ωB97M-V/SMD//B3LYP-D4 run on the aqueous cleavage of the Si-N bond of Si(NH2)3-N(CH3)2 (a cluster model of SiCN) by water (helped by H3PO4), 3 further explicit waters, etchant at 1 mol/L, associative path (remark: this method missed its lab check; probably overstates the barrier, as another protonated group would leave first; ωB97M-V's Si-N barriers are far below those from measured etch rates) finished: largest free energy barrier at 25 °C measured from the reactants or any preceding on- or off-pathway minimum = 79.3 kJ mol⁻¹, base-10 logarithm of the per-bond Eyring rate in s⁻¹ at 25 °C and an etchant concentration of 1 mol L⁻¹ = -1.1
LC-ωPBE-D3(BJ)/SMD//B3LYP-D4 run on Si-O bond breaking (silylated oxide or low-k film cluster: Si(CH3)3-OSi(OH)3, etching species: H2PO4⁻, solvent: water), explicit solvation by 3 extra waters, 1 molar etchant, direct channel, not via an adduct (remark: this method missed its lab check) finished: free energy of activation ΔG_act (25 °C, max. rise from reactants or any prior minimum) = 117.4 kJ mol⁻¹, base-10 logarithm of the per-bond Eyring rate in s⁻¹ at 25 °C and an etchant concentration of 1 mol L⁻¹ = -7.8
r²SCAN-D4/SMD//B3LYP-D4 run on wet-chemical scission of the titanium silicate model compound Ti(OH)3–OSi(OH)3 at its Ti–O linkage by HF combined with H3O⁺ in aqueous medium, with 3 extra waters treated explicitly, 1 mol L⁻¹ preassembled etchant, metal first coordinates the incoming group (remark: this method missed its lab check; the metal has fewer neighbors than in many solids, so may react far more easily than its film; the metal may hold too few waters; ωB97M-V's barriers on metals are below measured ones; forms with a further bridge, which can be much lower, were left out) finished: free energy of activation ΔG_act (25 °C, max. rise from reactants or any prior minimum) = 32.0 kJ mol⁻¹, log10 of the reaction rate per bond in 1/s from the Eyring equation at 25 °C with the preassociated etchant complex at 1 M = 7.2
r²SCAN-D4/SMD//B3LYP-D4 run on Si–N bond cleavage by H2O, aided by H2PO4⁻(aq), in the Si(OH)3-N(SiH3)2 cluster model of silicon nitride, explicit solvation by 3 further H2O, 1 mol dm⁻³ etchant, by an associative mechanism (remark: this method missed its lab check; ωB97M-V's Si-N barriers are far below those from measured etch rates) finished: free energy of activation ΔG_act (25 °C, max. rise from reactants or any prior minimum) = 78.9 kJ mol⁻¹, base-10 logarithm of the per-bond Eyring rate in s⁻¹ at 25 °C and an etchant concentration of 1 mol L⁻¹ = -1.0
r²SCAN-D4/SMD//B3LYP-D4 run on aqueous Ti–N bond cleavage by HF and H3O⁺ in the TiF3-NH2 cluster model of an oxidized titanium nitride surface, with 3 extra waters treated explicitly, 1 mol L⁻¹ preassembled etchant, metal first coordinates the incoming group (remark: this method missed its lab check; the metal has fewer neighbors than in many solids, so may react far more easily than its film; the metal may hold too few waters; ωB97M-V's barriers on metals are below measured ones) finished: free energy of activation ΔG_act (25 °C, max. rise from reactants or any prior minimum) = 59.3 kJ mol⁻¹, log10 of the reaction rate per bond in 1/s from the Eyring equation at 25 °C with the preassociated etchant complex at 1 M = 2.4
LC-ωPBE-D3(BJ)/SMD//B3LYP-D4 run on the aqueous cleavage of the W-O bond of WO2(OH)-OWO2OH (a cluster model of WO3) by OH⁻, no further explicit waters, etchant at 1 mol/L, hydrolysis (remark: this method missed its lab check; the metal has fewer neighbors than in many solids, so may react far more easily than its film; the metal may hold too few waters; with so few waters the separated reactants lie too high, so the etchant seems too reactive; ωB97M-V's barriers on metals are below measured ones; forms with a further bridge, which can be much lower, were left out) finished: free energy of activation ΔG_act (25 °C, max. rise from reactants or any prior minimum) = 18.6 kJ mol⁻¹, base-10 logarithm of the per-bond Eyring rate in s⁻¹ at 25 °C and an etchant concentration of 1 mol L⁻¹ = 9.5
PBE0-D3(BJ)/SMD//B3LYP-D4 run on the aqueous cleavage of the Si-Ge bond of Si(GeH3)(OH)2-GeH3 (a cluster model of SiGe) by F⁻, 3 further explicit waters, etchant at 1 mol/L, associative path (remark: this method missed its lab check; ωB97M-V's barriers for Ge and SiGe are far above those from measured etch rates) finished: free energy of activation ΔG_act (25 °C, max. rise from reactants or any prior minimum) = 47.5 kJ mol⁻¹, base-10 logarithm of the per-bond Eyring rate in s⁻¹ at 25 °C and an etchant concentration of 1 mol L⁻¹ = 4.5
ωB97M-V/SMD//B3LYP-D4 run on aqueous reaction in which the HO2⁻ anion oxidizes the germanium–silicon bond of the SiGe model cluster GeH(SiH3)(OH)-SiH3, microsolvated by 3 additional H2O, etchant at 1 M, multistep oxidative route, not the lowest identified (remark: this method missed its lab check; the vibrations don't confirm a saddle; ωB97M-V's barriers for Ge and SiGe are far above those from measured etch rates) finished: free energy of activation ΔG_act (25 °C, max. rise from reactants or any prior minimum) = 37.5 kJ mol⁻¹
ωB97M-V/C-PCM//B3LYP-D4 run on aqueous cleavage of the Ge-H bond of GeH(GeH3)2-H (a cluster model of germanium) by water (helped by ethylenediamine), explicit solvation by 3 further H2O, 1 mol dm⁻³ etchant, by an associative mechanism (remark: this method missed its lab check; rough, as its top isn't a saddle; ωB97M-V's barriers for Ge and SiGe are far above those from measured etch rates) finished: free energy of activation ΔG_act (25 °C, max. rise from reactants or any prior minimum) = 162.7 kJ mol⁻¹, base-10 logarithm of the per-bond Eyring rate in s⁻¹ at 25 °C and an etchant concentration of 1 mol L⁻¹ = -15.7
ωB97M-V/SMD//B3LYP-D4 run on aqueous cleavage of the Si-O bond of Si(CH3)3-OSiH3 (a cluster model of a low-k organosilicate) by HF with acetic acid, 3 additional explicit water molecules, 1 M preassociated etchant, direct pathway without adduct formation (remark: this method missed its lab check) finished: free energy of activation ΔG_act (25 °C, max. rise from reactants or any prior minimum) = 91.9 kJ mol⁻¹, log10 of the reaction rate per bond in 1/s from the Eyring equation at 25 °C with the preassociated etchant complex at 1 M = -3.3
LC-ωPBE-D3(BJ)/SMD//B3LYP-D4 run on neutral hydrolysis of the Si–C bond of the SiC or SiCO model cluster SiF3-CH(SiH3)2 in water, associative mechanism in pure water, 3 extra explicit H2O, alternative to the lowest-energy path found (remark: this method missed its lab check) finished: free energy of activation ΔG_act (25 °C, max. rise from reactants or any prior minimum) = 157.6 kJ mol⁻¹
PBE0-D3(BJ)/SMD//B3LYP-D4 run on aqueous cleavage of the Si-H bond of Si(SiH3)3-H (a cluster model of silicon) by HO2⁻ (keeping its O-O bond), explicit solvation by 3 further H2O, 1 mol dm⁻³ etchant, by an associative mechanism (remark: this method missed its lab check) finished: free energy of activation ΔG_act (25 °C, max. rise from reactants or any prior minimum) = 74.5 kJ mol⁻¹, base-10 logarithm of the per-bond Eyring rate in s⁻¹ at 25 °C and an etchant concentration of 1 mol L⁻¹ = -0.3
DLPNO-CCSD(T)/CBS//B3LYP-D4 plus ωB97M-V/SMD solvation run on Si–C bond cleavage by aqueous HF2⁻ in the low-k organosilicate cluster model Si(OH)3-CH3, 3 additional explicit H₂O, etchant at 1 mol L⁻¹, alternative pathway (associative) rather than the lowest found (remark: this method missed its lab check) finished: free energy of activation ΔG_act (25 °C, max. rise from reactants or any prior minimum) = 164.0 kJ mol⁻¹
ωB97M-V/SMD//B3LYP-D4 run on H3PO4 attack on a Si(OH)3-OSi(OH)3 cluster representing SiO2 with Si–O bond rupture in aqueous medium, 3 additional explicit water molecules, 1 M etchant, associative mechanism, second alternative to the lowest pathway found (remark: this method missed its lab check) finished: free energy of activation ΔG_act (25 °C, max. rise from reactants or any prior minimum) = 77.9 kJ mol⁻¹
ωB97M-V/C-PCM//B3LYP-D4 run on the aqueous oxidation of the Si-Si bond of Si(SiH3)2(OH)-SiH3 (a cluster model of silicon) by H2O2, 2 further explicit waters, etchant at 1 mol/L, multistep oxidation (remark: this method missed its lab check) finished: free energy of activation ΔG_act (25 °C, max. rise from reactants or any prior minimum) = 113.4 kJ mol⁻¹, base-10 logarithm of the per-bond Eyring rate in s⁻¹ at 25 °C and an etchant concentration of 1 mol L⁻¹ = -7.1
LC-ωPBE-D3(BJ)/SMD//B3LYP-D4 run on aqueous cleavage of the Ge-Si bond of Ge(OSiH3)3-SiH3 (a cluster model of SiGe under its native oxide) by HF, 3 additional explicit H₂O, etchant at 1 mol L⁻¹, alternative pathway (associative) rather than the lowest found (remark: this method missed its lab check; ωB97M-V's barriers for Ge and SiGe are far above those from measured etch rates) finished: free energy of activation ΔG_act (25 °C, max. rise from reactants or any prior minimum) = 204.6 kJ mol⁻¹
PBE0-D3(BJ)/SMD//B3LYP-D4 run on the aqueous cleavage of the Si-N bond of Si(NH2)3-NHSi(CH3)3 (a cluster model of SiCN) by HF with H3O⁺, 3 further explicit waters, etchant at 1 mol/L, its parts already together, an alternative to the lowest path found, associative path (remark: this method missed its lab check; ωB97M-V's Si-N barriers are far below those from measured etch rates) finished: free energy of activation ΔG_act (25 °C, max. rise from reactants or any prior minimum) = 53.7 kJ mol⁻¹
ωB97M-V/SMD//B3LYP-D4 run on aqueous cleavage of the Si-As bond of SiH2(OH)-AsH2 (a cluster model of arsenic-doped silicon) by water, neat H₂O, direct path not via an adduct, 3 added explicit H₂O (remark: this method missed its lab check) finished: free energy of activation ΔG_act (25 °C, max. rise from reactants or any prior minimum) = 77.1 kJ mol⁻¹, log₁₀(k_TST/s⁻¹) per bond (pure H₂O, 25 °C) = -0.7
ωB97M-V/SMD//B3LYP-D4 run on the aqueous cleavage of the Ge-Ge bond of Ge(GeH3)(OH)2-GeH3 (a cluster model of germanium) by water (helped by F⁻), 3 further explicit waters, etchant at 1 mol/L, an alternative to the lowest path found, associative path (remark: this method missed its lab check; ωB97M-V's barriers for Ge and SiGe are far above those from measured etch rates) finished: free energy of activation ΔG_act (25 °C, max. rise from reactants or any prior minimum) = 116.0 kJ mol⁻¹
ωB97M-V/SMD//B3LYP-D4 run on etch reaction of SiH(SiH3)2-SiH3 with NH4⁺/F⁻ (silicon cluster model, Si-Si bond breaking, aqueous), 1 M pre-complexed etchant, +3 explicit H2O, associative route (remark: this method missed its lab check) finished: free energy of activation ΔG_act (25 °C, max. rise from reactants or any prior minimum) = 118.7 kJ mol⁻¹, log10 of the reaction rate per bond in 1/s from the Eyring equation at 25 °C with the preassociated etchant complex at 1 M = -8.0
ωB97M-V/SMD//B3LYP-D4 run on aqueous reaction in which the HO2⁻ anion oxidizes the germanium–silicon bond of the SiGe model cluster GeH(GeH3)(SiH3)-SiH3, 3 extra explicit H2O, [etchant] = 1 M, multistep oxidation pathway (remark: this method missed its lab check; ωB97M-V's barriers for Ge and SiGe are far above those from measured etch rates) finished: free energy of activation ΔG_act (25 °C, max. rise from reactants or any prior minimum) = 42.6 kJ mol⁻¹, base-10 logarithm of the per-bond Eyring rate in s⁻¹ at 25 °C and an etchant concentration of 1 mol L⁻¹ = 5.3, dilute-limit log k at 25 °C (k = second-order Eyring rate constant per bond in M⁻¹ s⁻¹) = 5.3
PBE0-D3(BJ)/SMD//B3LYP-D4 run on aqueous-phase attack of H2O on the oxide of SiGe (modeled by the SiF3-OGe(OH)3 cluster) with rupture of the Si–O bond, microsolvated by 3 additional waters, in pure water, associative channel (remark: this method missed its lab check) finished: free energy of activation ΔG_act (25 °C, max. rise from reactants or any prior minimum) = 27.6 kJ mol⁻¹, log₁₀(k_TST/s⁻¹) per bond (pure H₂O, 25 °C) = 8.0
PBE0-D3(BJ)/SMD//B3LYP-D4 run on F⁻ attack in aqueous solution that breaks the Si–Si bond of SiH2-Si on a (100)-type edge of a ten-atom silicon cage passivated with hydrogen, explicit solvation by 3 extra waters, 1 molar etchant, direct channel, not via an adduct (remark: this method missed its lab check) finished: free energy of activation ΔG_act (25 °C, max. rise from reactants or any prior minimum) = 104.0 kJ mol⁻¹, base-10 logarithm of the per-bond Eyring rate in s⁻¹ at 25 °C and an etchant concentration of 1 mol L⁻¹ = -5.4
r²SCAN-D4/SMD//B3LYP-D4 run on H3PO4 attack on a Si(OSiH3)2(OH)-OH cluster representing SiO2 with Si–O bond rupture in aqueous medium, explicit solvation by 3 further H2O, 1 mol dm⁻³ etchant, by an associative mechanism (remark: this method missed its lab check) finished: free energy of activation ΔG_act (25 °C, max. rise from reactants or any prior minimum) = 60.7 kJ mol⁻¹, base-10 logarithm of the per-bond Eyring rate in s⁻¹ at 25 °C and an etchant concentration of 1 mol L⁻¹ = 2.2
PBE0-D3(BJ)/SMD//B3LYP-D4 run on F⁻-facilitated Si–Si hydrolysis step in aqueous silicon etching (cluster model Si(SiH3)(OH)2-SiH3), explicit solvation by 3 further H2O, 1 mol dm⁻³ etchant, by an associative mechanism (remark: this method missed its lab check) finished: free energy of activation ΔG_act (25 °C, max. rise from reactants or any prior minimum) = 72.8 kJ mol⁻¹, base-10 logarithm of the per-bond Eyring rate in s⁻¹ at 25 °C and an etchant concentration of 1 mol L⁻¹ = 0.0
DLPNO-CCSD(T)/CBS//B3LYP-D4 plus ωB97M-V/SMD solvation run on Ge–O scission by HF(aq) + H3O⁺(aq) in the Ge(OH)3-OSiH3 cluster representing the oxide of SiGe, 1 M pre-complexed etchant, +3 explicit H2O, associative route (remark: this method missed its lab check) finished: free energy of activation ΔG_act (25 °C, max. rise from reactants or any prior minimum) = 47.4 kJ mol⁻¹, log10 of the reaction rate per bond in 1/s from the Eyring equation at 25 °C with the preassociated etchant complex at 1 M = 4.5
ωB97M-V/SMD//B3LYP-D4 run on the aqueous cleavage of the Si-N bond of Si(NHSiH3)2F-NHSiH3 (a cluster model of silicon nitride) by water (helped by ethylenediamine), 3 further explicit waters, etchant at 1 mol/L, a second alternative to the lowest path found, associative path (remark: this method missed its lab check; ωB97M-V's Si-N barriers are far below those from measured etch rates) finished: free energy of activation ΔG_act (25 °C, max. rise from reactants or any prior minimum) = 46.0 kJ mol⁻¹
PBE0-D3(BJ)/SMD//B3LYP-D4 run on Si–O bond cleavage by aqueous HF2⁻ in the low-k organosilicate cluster model Si(CH3)3-OSiH3, 3 extra explicit H2O, [etchant] = 1 M, direct, adduct-free alternative to the lowest pathway found (remark: this method missed its lab check) finished: free energy of activation ΔG_act (25 °C, max. rise from reactants or any prior minimum) = 98.5 kJ mol⁻¹
ωB97M-V/SMD//B3LYP-D4 run on the aqueous cleavage of the Si-N bond of Si(NH2)3-NH2 (a cluster model of silicon nitride) by HF2⁻, 3 further explicit waters, etchant at 1 mol/L, associative path (remark: this method missed its lab check; ωB97M-V's Si-N barriers are far below those from measured etch rates) finished: free energy of activation ΔG_act (25 °C, max. rise from reactants or any prior minimum) = 31.9 kJ mol⁻¹, base-10 logarithm of the per-bond Eyring rate in s⁻¹ at 25 °C and an etchant concentration of 1 mol L⁻¹ = 7.2, dilute-limit log k at 25 °C (k = second-order Eyring rate constant per bond in M⁻¹ s⁻¹) = 7.2
ωB97M-V/SMD//B3LYP-D4 run on Si–O bond-breaking reaction in H3PO4-assisted aqueous hydrolysis of a low-k organosilicate, modeled by the Si(OSiH3)2(CH3)-OSiH3 cluster, explicit solvation by 3 further H2O, 1 mol dm⁻³ etchant, by an associative mechanism (remark: this method missed its lab check) finished: free energy of activation ΔG_act (25 °C, max. rise from reactants or any prior minimum) = 105.6 kJ mol⁻¹, base-10 logarithm of the per-bond Eyring rate in s⁻¹ at 25 °C and an etchant concentration of 1 mol L⁻¹ = -5.7, dilute-limit log k at 25 °C (k = second-order Eyring rate constant per bond in M⁻¹ s⁻¹) = -5.7
LC-ωPBE-D3(BJ)/SMD//B3LYP-D4 run on HF attack on a Si(OH)3-OSi(OH)3 cluster representing SiO2 with Si–O bond rupture in aqueous medium, explicit solvation by 3 further H2O, 1 mol dm⁻³ etchant, by an associative mechanism (remark: this method missed its lab check) finished: free energy of activation ΔG_act (25 °C, max. rise from reactants or any prior minimum) = 59.5 kJ mol⁻¹, base-10 logarithm of the per-bond Eyring rate in s⁻¹ at 25 °C and an etchant concentration of 1 mol L⁻¹ = 2.4
PBE0-D3(BJ)/SMD//B3LYP-D4 run on Ga–O bond cleavage in Ga(OH)2(H2O)-OGa(OH)2(H2O) (a cluster model of Ga2O3) by Cl⁻ in aqueous solution, 3 extra explicit H2O, [etchant] = 1 M, incoming ligand coordinates to the metal first (remark: this method missed its lab check; the metal has fewer neighbors than in many solids, so may react far more easily than its film; the metal may hold too few waters; ωB97M-V's barriers on metals are below measured ones; forms with a further bridge, which can be much lower, were left out) finished: free energy of activation ΔG_act (25 °C, max. rise from reactants or any prior minimum) = 28.2 kJ mol⁻¹, base-10 logarithm of the per-bond Eyring rate in s⁻¹ at 25 °C and an etchant concentration of 1 mol L⁻¹ = 7.9